Simulation summary

MgSi23 (Pm-3n) | r2SCAN | density: 2.10 g/cm3 | energy relative to competing phases: 128 meV atom⁻¹ | E_coh: 4.43 eV/atom
PbBiFeTiO6 (Imm2) | r2SCAN+U | largest local moment: 3.76 μ_B | μ_0M_s: 0.00 T | E(lowest non-FM order) − E(FM): -13 meV per magnetic atom
monoclinic Pd5Se (C2/m), (111)-oriented surface | the study of adsorption in HSE06+D4 (starting from r2SCAN's structures) (remark: on one of two sides that nearly tie) | HSE06-D4 adsorption energy of CH3: 0.35 eV | HSE06+D4 adsorption energy difference ΔE_C* − ΔE_CH3*: 1.02 eV
tetragonal Cd11Zn4ZrTe16 (I-42m) | r2SCAN+rVV10 (remark: the magnetic order is undecided) | largest local moment: 1.03 μ_B | μ_0M_s: 0.02 T | E(lowest non-FM order) − E(FM): 0.0 meV per magnetic atom
orthorhombic RhPt2 (Immm), (013)-oriented surface | r2SCAN | work function: 5.40 eV
hexagonal ordered Sr0.5Ca0.5P (P-62m) | the study of doping limits (r2SCAN, against HSE06's band edges) | n-type Fermi-level limit below E_C: -0.33 eV
hexagonal CaNi3Al2 (P6/mmm) | r2SCAN | mean atomic volume: 14.9 Å^3/atom
monoclinic Ge3TeS2 (C2/m) | r2SCAN+rVV10 | density: 4.70 g/cm3 | energy relative to competing phases: 34 meV atom⁻¹ | E_coh: 3.66 eV/atom | DOS at E_F: 0.04 per eV per atom
cubic CuRh2Te4 (Fd-3m), (100)-oriented surface | r2SCAN | specific surface energy: 0.65 J/m^2
SrAl2O4 (P21) | r2SCAN+rVV10 | E_form: -3.37 eV/atom; vs measured: formation enthalpy = -2340.5 kJ/mol (298 K)
tetragonal La16TiPd15Sb32 (I-42m), (001)-oriented surface | r2SCAN+rVV10 | specific surface energy: 0.90 J/m^2
rhombohedral Ta2Nb3Mo2 (R-3m) | r2SCAN | Wulff shape elongation: 1.02 | equilibrium morphology flatness: 1 | weighted surface energy of the Wulff shape: 2.67 J/m^2 | formation energy of a 5 nm nanoparticle: 0.257 eV/atom | Wulff shape sphericity Ψ: 0.95
orthorhombic Na4AgCl5 (Immm) | r2SCAN+rVV10 | bulk modulus K: 33 GPa
tetragonal Ni47Ge17 (I4/mmm), nonmagnetic calculation | r2SCAN | mean atomic volume: 11.1 Å^3/atom
1:2 ordered perovskite barium nickel niobate, neutral O vacancy | r2SCAN | change in net magnetic moment per vacancy: 0.00 μ_B
monoclinic La4CuO7 (C2/m) | r2SCAN+rVV10 | bulk modulus K: 133 GPa
MgTi4N5 (Immm) | r2SCAN | calculated energy gap: 0.00 eV
hexagonal HoRhSn (P-62m) | r2SCAN | density: 10.40 g/cm3 | energy relative to competing phases: -76 meV atom⁻¹ | DOS at E_F: 0.54 per eV per atom
tetragonal La2Ni4CuGe3 (P4mm), (103)-oriented surface | RPBE | adsorption energy of CO calculated with the RPBE functional: -1.24 eV
Sr5Ga6O14 (P21/c), Sb on Ga's site | r2SCAN, against HSE06's band edges | donor level below the CBM: 2.20 eV | energy separation between the deepest defect level and the nearest band edge: 2.22 eV
cubic Ce2Nd2O7 (Fd-3m), (211)-oriented surface | r2SCAN (remark: may be polar) | specific surface energy: 1.06 J/m^2
monoclinic BaSn2S3 (P21/m) | r2SCAN+rVV10 | density: 4.84 g/cm3 | energy relative to competing phases: -10 meV atom⁻¹ | E_coh: 4.27 eV/atom; vs measured: BaSn2S3 (β, orthorhombic): density = 4.819 g/cm³ (powder, experimental, below X-ray density)
cubic Cs3BiSe3 (P213), (210)-oriented surface | r2SCAN | specific surface energy: 0.20 J/m^2
rhombohedral Ba2SrTeO6 (R-3), (01-12)-oriented surface | r2SCAN | specific surface energy: 1.03 J/m^2